Calculated properties

NaO2Cl (space group C2/c) / r²SCAN+rVV10 / heat of formation: -0.79 eV/atom; vs observed: formation enthalpy = -307 kJ/mol (298.15 K)